DFT results

We ran r2SCAN+rVV10 on a Mn_As center in rhombohedral As2Te3 (1 out of 14) and found that its lattice parameter a is 4.037 angstrom, its c-axis length is 29.85 angstrom, its mean distance between the dopant and its 6 nearest neighbours is 2.824 angstrom and its relative change in volume per atom is -0.623 %.
When Ti3C2Si (P63/mmc) is calculated with DFT (r2SCAN), the lattice parameter a is 3.071 angstrom and the c-axis length is 17.69 angstrom. Experiment gives it a = 3.068, c = 17.67 Å (Ti3SiC2 type).
When monoclinic ZrTaC (P2/m) is calculated with RPA@r2SCAN, the formation energy referenced to the P-3m1 phases of Zr2C and Ta2C is 43.67 meV/atom.
We ran TASK on a (001) film of BaNiGe (about 8 Å thick (on the ordered crystal's own axes)) (remark: doubtful) and found that its work function is 3.72 eV.
When monoclinic Mg2CoCu3O6 (Pm) is calculated with DFT (PBEsol), the average DOS within approximately ±0.4 eV of the Fermi level is 0.552 states/eV per atom, the spin polarization near the Fermi level is -34.37 % and the maximum site-projected spin moment is 1.694 μB.
We ran DFT (r2SCAN) on the (001) surface plane of orthorhombic Pd4Cu5 (Immm) (film 10.6 angstroms in thickness) and found that its work function is 4.91 eV.
We ran DFT (LDA) on a V_N^0 center in hexagonal NbN (P-62m) (36 atoms/cell) and found that its average DOS within approximately ±0.4 eV of the Fermi level is 0.255 states/eV per atom.
We ran hybrid DFT (HSE06) on the (110) surface of MoIr2Al (P4/mmm) (4.0 Å film) and found that its average DOS within approximately ±0.2 eV of the Fermi level is 0.611 states/eV per atom.